DFT results

Calculations on Ge on Al's site next to Si on Al's site in alpha-Al2O3 (R-3c) (charge -2, C3 symmetry, local vibrational mode: the highest of 2, 2-fold degenerate) with RPBE at r2SCAN's lattice (remark: its lab check passed, but had no case like this) yield a harmonic vibrational frequency of 969 cm^-1. Calculations on an O atom (bonded to 1 In and 2 Zn; 2.83 Å from the defect) at an O vacancy holding one H (charge -1; as H on metal; the missing O was bonded to 3 In and 1 Ga; nearest metals In at 2.2 Å, In at 2.6 Å, Ga at 2.7 Å, In at 2.8 Å and In at 3.3 Å) in amorphous mixed oxide of indium, gallium and zinc in the atomic proportions 5:1:6 with DFT-r2SCAN (remark: such values missed their lab check; a learned potential made the glass; it may ionize in a larger cell; metals trap two of the electrons, and in HSE06 such forms are almost never as stable as charge +1) yield a ¹⁷O NMR quadrupolar coupling parameter C_Q of 4.10 MHz and a ηQ of 0.68. With DFT-r2SCAN, we obtain for a free-standing 0.81 nm thick (101) film of tetragonal Al3 Hf1 (I4/mmm, tetragonal) (D0₂₂ phase, N = 9 layers, Al-terminated both sides, cut at 0.90 Å above the next Al layer, 300 K, j ∥ [010], atom-projected in spheres) (remark: partly reconstructed from the ideal cut) a fraction of the ballistic conductance carried by layer 1 from the top (Al) of 5.5 %, a fraction of the ballistic conductance carried by layer 2 from the top (Al) of 3.2 %, a fraction of the ballistic conductance carried by layer 3 from the top (Hf) of 36.4 %, a fraction of the ballistic conductance carried by layer 4 from the top (Al) of 2.8 % and a fraction of the ballistic conductance carried by layer 5 from the top (Al) of 4.3 %. Calculations on the elementary step CHOH* → COH* + H* on the Al/Cu-terminated η2-CuAl(001) surface, with cell axes ordered b < c < a with RPBE//rev-vdW-DF2 (remark: not checked against measurements) yield a ΔrE for separately adsorbed species of 1.08 eV. With PBEsol on HSE06 geometries, we obtain for a Re dopant on a Zn site in wurtzite ZnO (+2 charge state, S = 3/2, symmetry close to Cs) (remark: another electronic state than HSE06's) a N↑ − N↓ summed over all O atoms of 0.83 electrons, a N↑ − N↓ summed over all Re atoms of 1.91 electrons and a N↑ − N↓ summed over all Zn atoms of 0.26 electrons. With optB88-vdW//rev-vdW-DF2, we obtain for AlH3(N(CH3)3) adsorbed on Mo(110) precovered with 2.3 acac per nm² (1.75 nm² cell, acac: acetylacetonate) (remark: the same calculation in rev-vdW-DF2 missed its lab check on clean surfaces; it may split as it lands; an adsorbed state may be short-lived; the layer has a lower arrangement that the search missed; the clean surface's cell may differ in width) a change in adsorption energy relative to the clean surface (positive = weaker binding) of 0.73 eV. Calculations on a pair made of a Sc dopant on a Zr site and a N dopant on an O site in monoclinic ZrO₂ (P2₁/c, monoclinic) (charge state +1, 3-fold coordinated O site, C1 symmetry) with PBEsol at r2SCAN's lattice yield a bond length r(N–O) in the defect centre of 1.379 angstrom. With r2SCAN with HSE06 band edges, we obtain for interstitial Ar in HfZrO4 (P21) (an ordered alloy, in the growth that favours it most, with chemical potentials relative to the elements of 0 eV for Ar) (remark: a lower state may be missing; not checked against measurements) a formation energy in the +1 charge state with the Fermi level at the valence band maximum of 5.81 eV, a formation energy in the 0 charge state with the Fermi level at the valence band maximum of 7.03 eV and a defect formation energy with EF halfway between the VBM and CBM of 7.03 eV. Calculations on the band of the symmetric Mo-O stretch of O bonded to Mo and Ti (one mode per cell) at the reacting site after the step MoO2Cl* → MoO2* + Cl* (earlier: MoO2Cl2 dissociates at its bond to Cl) on bare anatase TiO₂(101) surface (in-plane cell area of 1.2 nm²) with rev-vdW-DF2 (remark: the product may have lower forms) yield an avg. bond length (stretching bonds) of 1.807 angstrom. With r2SCAN with half a core hole, we obtain for an O atom (neighbours Zn at 1.98 Å (which has 4 O), Zn at 2.10 Å (4 O), In at 2.11 Å (5 O), In at 2.15 Å (5 O)) in amorphous In-Zn oxide (In:Zn = 1:2) (defect-free, quenched sample 6, 1 eV broadening, energy scale calibrated to ZnO's measured peak) (remark: not checked against measurements; a learned potential made the glass) a cross section at the 1st of 2 maxima in the O K-edge NEXAFS spectrum of 1.09 Mb and an absolute height of the 2nd of 2 peaks in the oxygen K-edge absorption spectrum of 0.93 Mb. With rev-vdW-DF2, we obtain for the Si₂H₆* → 2 SiH₃* reaction on the mixed cobalt/silicon-terminated CoSi(100) carrying 3.4 CO nm⁻² (in-plane cell area 1.17 nm²) (remark: this method missed its lab check on clean surfaces' barriers; the clean surface's value is doubtful) a transition-state energy relative to that on the clean surface, both referenced to the gas phase of -0.04 eV. With DFT-r2SCAN, we obtain for a pair made of a C dopant on an As site and a C dopant on an As site in cubic BAs (F4̄3m, cubic) (charge 0, Cs symmetry, local vibrational mode: the 2nd highest of 12 found about its light atoms) (remark: the structure may be metastable in r2SCAN; a nearby empty level may soften the modes too much; further local modes may be missing) a Δω_harm (¹²C→¹³C at both defect C atoms) of -20.5 cm^-1 and a harmonic frequency shift Δω for ¹⁰B relative to ¹¹B at a boron site 1.63 Å away from the defect's carbon of 10.8 cm^-1. With DFT-HSE06, we obtain for polar orthorhombic (Pca21) ZrO₂ with Ba on 3.12% of the cation sites and Mo on 3.12% of the cation sites (zero stress, single Zr₃₀BaMoO₆₄ SQS, single domain, axis 1 ∥ long axis, axis 3 ∥ P (fluorite reference)) (remark: not checked against measurements) an elastic stiffness coefficient c44 (Voigt notation) of 77 GPa, an elastic stiffness coefficient c55 (Voigt notation) of 50 GPa and an elastic stiffness coefficient c66 (Voigt notation) of 93 GPa. Calculations on interstitial H in non-crystalline In-W oxide of metal ratio In:W = 14:1 (sample #2, 156 atoms) with DFT-HSE06 (remark: a learned potential made the glass; not checked against measurements; the RPA puts such levels lower in energy) yield an Ec − E(+1/-1) between the ground-state sites of the two charge states (q = -1: hydride only) of -0.88 eV and an energy separation EC − ET for the +1/-1 transition between the lowest-energy sites of the two charge states of -0.63 eV. Calculations on the reaction Si-O + H2 → Si-H + H-O of one molecule with one Si-O bond in low-density amorphous SiO₂ (attack on Si bonded to 4 O, cleaving one typical 1.61 Å bond to O that bridges 2 Si at 146°) with r2SCAN+rVV10 (remark: the glass is a bond-switching model; the attacked bond doesn't fully break) yield a ZPE of the transition state minus that of the free gas and the empty glass of 0.14 eV and a zero-point vibrational energy correction to the reaction energy (isolated molecule and bare glass as reactants) of 0.24 eV. With DFT-r2SCAN, we obtain for ZrO₂ in the tetragonal P42/nmc structure with Al replacing 6.25% of the cations and Cl replacing 3.12% of the anions (fully relaxed, single Zr₃₀Al₂O₆₂Cl₂ SQS) (remark: the same calculation in r2SCAN+rVV10 missed its lab check) an energy above the polar orthorhombic phase (Pca2_1) of 5.2 meV per formula unit.